{"formula": "sub-stoichiometric tetragonal Hf0.75Zr0.25O2 (P42/nmc) with 1.56% uncompensated vacancies on O sites", "case": "cell and ions relaxed to zero stress, single Hf24Zr8O63 SQS cell", "xc": "r2SCAN+rVV10", "remark": "not checked against measurements", "mean optical dielectric constant": 5.02}
{"formula": "HF adsorbed on Si(111)-(1×1)-H with monolayer H termination of the top Si atoms", "case": "coverage 0.87 × 10¹⁴ cm⁻², molecular state", "xc": "CCSD(T)-corrected RPA+rSE//r2SCAN+rVV10", "remark": "not checked against measurements", "adsorption energy E_ads (negative = exothermic) [eV]": -0.08}
{"formula": "tetragonal (P42/nmc) ZrO2 with Sb on 18.8% of the cation sites and compensating vacancies on 4.69% of the O sites", "case": "stress-free, one quasi-random Zr26Sb6O61 cell", "xc": "HSE", "remark": "not checked against measurements; the tetragonal cell is distorted, and is tetragonal only on average", "mean optical dielectric constant": 4.89}
{"formula": "clean TiN (100) facet", "case": "TiCl4 adsorbed on a full inhibitor layer of butanethiol (bound by BuSH → C4H9S* + ½ H2; 5.6 per nm²), 1.78 nm² supercell, gas pressure 10 Pa", "xc": "transition-state theory on r2SCAN+rVV10", "remark": "not checked against measurements; the reference layer relaxed to a lower form; with estimated vibrations", "log₁₀ of the equilibrium fractional surface coverage of the undissociated molecule at 250 °C, reactions excluded": -9.3}
{"formula": "surface reaction SiF2N(CH3)2_ads → N(CH3)2_ads + SiF2_ads on NiSi2(111), Si termination", "xc": "RPBE//rev-vdW-DF2", "remark": "not checked against measurements", "reaction energy E_rxn, non-interacting separate adsorbates [eV]": 0.12}
{"formula": "aqueous [Fe(C3H4N2)(H2O)5]²⁺ ion", "case": "octahedral, quintet, ligand bound by 1 ring N, protonated at ring N; ligand, in any protonation state: pyrazole", "xc": "B3LYP-D4/C-PCM with no outer waters", "largest harmonic vibrational wave number ν̃ [cm⁻¹]": 3833}
{"formula": "B1 magnesia", "case": "B_Mg–v_Mg complex, global-minimum configuration found for each charge state", "xc": "r²SCAN", "remark": "not checked against measurements", "relaxation volume at charge -1, Fermi level at the top of the valence band [Å3]": 1.4, "charge-state -1 relaxation volume, Fermi level pinned to the conduction band edge [Å3]": -8.4, "lowest (most negative or least positive) strain derivative of the formation energy among defect orientations, (001) biaxial tension, charge state -1, Fermi level at the valence band maximum [meV/%]": -43, "maximum dE_f/dε over defect orientations for biaxial tensile strain in the (001) plane, q = -1, E_F at the VBM [meV/%]": 25, "strain derivative of the defect formation energy for uniaxial stress along [110] (tensile strain positive), charge state -1, E_F at the VBM, minimum over defect orientations [meV/%]": -48, "max ∂E_form/∂ε for [110] uniaxial stress, tension positive, maximum taken over orientations, charge state q = -1, ε_F = VBM [meV/%]": 47}
{"formula": "clean (110)-oriented RuAl surface", "case": "Cl atom (bonded to Al and 2 Ru of the surface) of reacted BCl3 (split into BCl2 (on Ru) and Cl (on Al and Ru)), surface coverage 1.00 nm⁻²", "xc": "r2SCAN+rVV10", "remark": "other products may be lower", "Cl(adsorbate)-Al(surface) bond distance [Å]": 2.44, "d_min(Cl_ads–Ru_surf) [Å]": 2.46, "longest adsorbate–surface Cl–Ru bond [Å]": 2.47, "vertical distance above the highest heavy atom of the adsorbate-free surface [Å]": 1.9}
{"formula": "NiSi", "sg": "Pnma", "case": "F trapped at a vacancy of Si, F next to 3 Ni", "xc": "RPBE on rescaled r2SCAN geometries", "remark": "not checked against measurements", "ZPE-uncorrected E_bind(F_i–vacancy) with attraction taken as positive [eV]": 2.16, "energy released when the vacancy captures an interstitial F atom (positive if exothermic, with r²SCAN zero-point correction) [eV]": 2.18}
{"formula": "oxidative attack of H2O2 together with HCl on the Si–Si bond of the silicon model cluster Si(SiH3)F2-SiH3 in water", "case": "3 more explicit waters, c(etchant) = 1 mol/L, etchant preassembled, oxidation in multiple steps", "xc": "LC-ωPBE-D3(BJ)/SMD//B3LYP-D4", "remark": "this method missed its lab check; in ωB97M-V/SMD it lies below a neighboring minimum, so is no barrier from that side", "ΔG at 25 °C from the separated reactants to the first transition state (Si–O bond formation with hydrogen transfer) [kJ/mol]": 49.6}
{"formula": "C2F3 + F⁺ dissociation channel of isolated C2F4⁺", "case": "parent molecule: tetrafluoroethylene", "xc": "ωB97M-V//ωB97X-D3(BJ)", "remark": "not checked against measurements", "energy change on dissociation at 0 K [eV]": 13.15}
{"formula": "In-Ga-Zn oxide (amorphous, 4:2:3 metal atomic ratio)", "case": "O atom (neighbours Ga at 1.84 Å (which has 4 O), Ga at 1.86 Å (4 O), Ga at 1.94 Å (5 O)), pristine, quenched model 4, 1 eV broadening, energies calibrated against the measured ZnO peak", "xc": "LAK with a full core hole on r2SCAN geometries", "remark": "such values missed their lab check; a learned potential made the glass", "O K-edge XANES onset energy at σ = 0.25 Mb [eV]": 532.85, "spectral centroid E_c of the oxygen K-edge absorption in the range 528 to 548 eV [eV]": 538.94, "energy of the 1st of 2 peaks in the oxygen K-edge X-ray absorption spectrum [eV]": 535.8, "O K-edge photoabsorption peak location (no. 2 of 2) [eV]": 540.5}
{"formula": "substitutional defect Nb_W in an unsupported 2H-WTe2 sheet one monolayer thick", "xc": "HSE", "remark": "depends on the cell's size; not checked against measurements", "neutral formation energy from bcc Nb and bcc W [eV]": -1.21}
{"formula": "β-Si3N4(0001) termination carrying 6.0 NH2 + 6.0 NH per nm²", "case": "C atom (bonded to 2 H, C and Ga; one of 3 alike) of intact adsorbed GaEt3, surface coverage 0.67 nm⁻²", "xc": "PBEsol ΔSCF on r2SCAN+rVV10 geometries", "remark": "not checked against measurements", "core-level C 1s binding-energy shift (relative to C bonded to 2 H, C and Ga in gaseous GaEt3) [eV]": -2.19}
{"formula": "adsorbate-free Mo (110) facet", "case": "C atom (in C5H4; bonded to H and 2 C, and to 2 Mo of the surface; one of 2 alike) of the adsorbed product of the step C5H5* → C5H4* + H* (earlier: Cp is adsorbed alone), surface coverage 0.89 nm⁻²", "xc": "PBEsol ΔSCF on r2SCAN+rVV10 geometries", "remark": "not checked against measurements; the product may have lower forms", "core-level C 1s binding-energy shift (relative to C bonded to H and 2 C in gaseous CpH, 1.35 and 1.46 Å from its heavy neighbours, after adding the adsorbate-free surface's work function) [eV]": -0.91}
{"formula": "gaseous Rh(NMe2)3⁺", "case": "doublet, cation of: tris(dimethylamido)rhodium", "xc": "ωB97X-D3(BJ)", "remark": "a structure keeps a stray imaginary mode", "zero-point vibrational energy [eV]": 6.721}
{"formula": "third intermediate in the aqueous cleavage of the Si-N bond of Si(NH2)3-NHSiH3 (a cluster model of silicon nitride) by water (helped by acetic acid)", "case": "3 further explicit waters, etchant at 1 mol/L, associative path; at this point: adduct", "xc": "ωB97M-V/SMD//B3LYP-D4", "Wiberg index of the scissile Si–N bond to the leaving group": 0.43, "intrinsic atomic orbital partial charge on the central silicon atom [e]": 1.72, "IAO partial charge of the leaving nitrogen atom [e]": -0.94, "WBI of the newly formed Si–O bond": 0.70}
{"formula": "two-atom system of uncharged B and Cu in free space", "case": "lowest electronic state obtained, classical binary collision, repulsive part of the potential only, energy in the centre-of-mass frame", "xc": "scalar-relativistic ωB97M-V", "remark": "not checked against measurements", "transport cross section at 100 eV [Å²]": 1.79, "transport cross section at 300 eV [Å²]": 1.02, "transport cross section at 1000 eV [Å²]": 0.457, "transport cross section at 3000 eV [Å²]": 0.184}
{"formula": "H-transfer step from adsorbed RuH(PF2)(PF3) to the Ru(0001) surface, RuH(PF2)(PF3)* → Ru(PF2)(PF3)* + H*", "xc": "r2SCAN+rVV10//rev-vdW-DF2", "remark": "the same calculation in rev-vdW-DF2 missed its lab check", "energy barrier for the surface reaction from the adsorbed initial state [eV]": 0.22}
{"formula": "zircon-type ZrSiO4", "case": "Sc_Zr", "xc": "r²SCAN", "unpaired-spin count for q = +1": 0.0, "unpaired-spin count for q = 0": 1, "unpaired-spin count for q = -1": 0.0}
{"formula": "a free-standing (111) film of 2 cation layers cut from polar orthorhombic (Pca21) HfO2", "case": "polar axis c, with 4 × (O replaced by 2 F) on each face per 45 Å² cell, faces named by its polarization as cut", "xc": "HSE06 on r2SCAN+rVV10 geometries", "remark": "not checked against measurements; the film left that phase as it relaxed, and what it became depends on the search; the phase may yet survive in DFT", "slab excess energy over the bulk crystal and isolated HF and H2O at 0 K, divided by the combined area of both faces [J m-2]": -0.891, "E_rel w.r.t. bulk monoclinic P21/c, HF(g) and H2O(g) at 0 K [meV per cation]": -552.0, "formation energy of the F-substituted slab from the clean slab and HF with loss of H2O, per O replaced by 2 F (negative if favourable) [eV]": -1.483, "vacuum level difference between the polar faces (positive minus negative) [eV]": -0.27}
{"formula": "reaction CoF(CO)2(g) → Co(CO)2(g) + F(g)", "xc": "r2SCAN-D4//ωB97X-D3(BJ)", "remark": "not checked against measurements; the double hybrid and the other functionals disagree", "bond cleavage energy at 0 K [eV]": 4.71}
{"formula": "alpha-cristobalite SiO2 (101) surface, single silanol coverage 4.9 /nm²", "case": "reaction O-BCl2* + H → O-BCl* + HCl (ligand's removal by a hydrogen atom; following O-H* + BCl3 → O-BCl2* + HCl; the grafted B is bonded to one O of the surface), surface cell area 1.63 nm²", "xc": "r2SCAN+rVV10", "Bader atomic charge Q(B) of the reacting atom in the transition-state structure [e]": 1.76, "Bader atomic charge Q(Cl) of the reacting atom in the transition-state structure [e]": -0.35, "Bader atomic charge Q(H) of the reacting atom in the transition-state structure [e]": 0.16}
{"formula": "an isolated pair of neutral Br and Os atoms", "case": "lowest electronic state found, head-on collision, by centre-of-mass energy", "xc": "scalar-relativistic ωB97M-V", "remark": "not checked against measurements", "r_min at 300 eV [Å]": 0.927, "r_min at 1000 eV [Å]": 0.685, "r_min at 3000 eV [Å]": 0.507}
{"formula": "free-standing Hf0.5Zr0.5O2 slab (parent phase: tetragonal P42/nmc, orientation: (001), cation layers: 6)", "case": "indices based on a 3.6 × 3.6 × 5.2 Å unit cell, layered Hf/Zr ordering, 1 adsorbed H2O per face, 26 Å² surface cell", "xc": "r2SCAN+rVV10", "remark": "not checked against measurements; the film left that phase as it relaxed, and what it became depends on the search; sensitive to the arrangement of H", "average bond length of 2-fold coordinated O at the surface with the lower vacuum level [Å]": 2.00, "mean Bader charge on O atoms coordinated by 2 cations on the lower-vacuum-level face [e]": -1.24, "average bond length of 3-fold coordinated O at the surface with the lower vacuum level [Å]": 2.14, "mean Bader charge on O atoms coordinated by 3 cations on the lower-vacuum-level face [e]": -1.35, "average bond length of 2-fold cation-coordinated OH at the termination with the lower vacuum level [Å]": 2.16, "⟨q_Bader⟩ for OH coordinated by 2 cations on the lower-E_vac surface [e]": -0.68}
{"formula": "sapphire (aluminium oxide)", "case": "v_O–H_i complex, charge -1, atom: O with 3 Al at 1.79 to 1.89 Å, 3.9 Å from the defect", "xc": "r²SCAN", "net Bader charge on O in the ground state [e]": -1.65, "Δq_Bader(O) relative to the pristine bulk [e]": 0.02}
{"formula": "hexafluorobutadiene adsorbed on Ir(111), with a quarter layer of O in fcc hollows (2×2)", "case": "coverage 0.98 × 10¹⁴ cm⁻², molecular state", "xc": "rev-vdW-DF2", "remark": "at best metastable, as a reacted form is lower in r2SCAN+rVV10; a bond of the surface opens", "shortest bond length between an C atom of the adsorbate and an O atom of the surface [Å]": 1.30}
{"formula": "polar o-ZrO2 co-doped on the cation sublattice with Y (9.38%) and V (9.38%)", "case": "cell and ions relaxed to zero stress, single Zr26Y3V3O64 SQS cell, single-domain state, 1 along the long axis, 3 along P measured from the fluorite phase", "xc": "HSE", "remark": "not checked against measurements; the polar phase is strongly distorted", "elastic stiffness constant C11 [GPa]": 213, "elastic stiffness constant C22 [GPa]": 335, "elastic stiffness constant C33 [GPa]": 352, "elastic stiffness constant C23 [GPa]": 126, "elastic stiffness constant C13 [GPa]": 63, "elastic stiffness constant C12 [GPa]": 83}
{"formula": "w-aluminum nitride", "case": "Cr_Al, charge state +1, 2 unpaired electrons, free-carrier scattering neglected, defect concentration 1 × 10²⁰ cm⁻³, directionally averaged", "xc": "r2SCAN + T-matrix and Boltzmann transport", "remark": "this method missed its lab check on dopants that give free carriers; the defect's scattering is probably a little low; leaves out scattering by the defect's spin or reorientation", "κ_ph at room temperature for a 20 nm phonon-boundary scattering length [W/m·K]": 30.9, "κ_ph at room temperature for a 100 nm phonon-boundary scattering length [W/m·K]": 69.2, "κ_ph at room temperature for a 1000 nm phonon-boundary scattering length [W/m·K]": 129}
{"formula": "In-Ga-Zn oxide (amorphous, 4:1:1 metal atomic ratio)", "case": "Zn atom (bonded to 4 O; 2.83 Å from the defect) at interstitial H (charge -1; as H on metal; nearest metals In at 1.8 Å, In at 2.1 Å, Zn at 2.2 Å, Zn at 2.8 Å and Ga at 3.0 Å)", "xc": "r²SCAN", "remark": "such values missed their lab check; a learned potential made the glass; the structure isn't a minimum in HSE06; usually not the lowest form at this charge", "C_Q(⁶⁷Zn) [MHz]": 23.3, "asymmetry parameter of the nuclear quadrupole interaction": 0.28}
{"formula": "In-Ga-Zn oxide (amorphous, 2:1:3 metal atomic ratio)", "case": "O atom (bonded to 1 In and 2 Zn; to 1 In and 3 Zn without the defect; 3.40 Å from the defect) at interstitial H (charge -1; as a hydroxyl; nearest metals Zn at 2.5 Å, Zn at 2.6 Å, In at 2.7 Å, In at 2.9 Å and Zn at 2.9 Å)", "xc": "HSE06 on r2SCAN geometries", "remark": "such values missed their lab check; a learned potential made the glass; it may ionize in a larger cell; metals trap two of the electrons, and in HSE06 such forms are almost never as stable as charge +1", "C_Q(¹⁷O) [MHz]": 3.35}
{"formula": "a-InGaZnO4 at a low density of 4.75 g/cm³", "case": "In atom (bonded to 5 O; 3.84 Å from the defect) at interstitial H (charge +1; as a hydroxyl; nearest metals Ga at 2.4 Å, Zn at 2.6 Å, Ga at 3.2 Å, In at 3.2 Å and Ga at 3.4 Å)", "xc": "r²SCAN", "remark": "not checked against measurements; a learned potential made the glass; includes a lasting rearrangement of the glass; without the cell's charged background, about 0.2 eV higher per unit of positive charge; with the core hole its sign may differ", "initial-state contribution to the In 1s binding energy shift from the average over In atoms in the defect-free film [eV]": -0.20, "ΔE_B(In 1s, initial state) with respect to the same site in the defect-free cell [eV]": 0.00}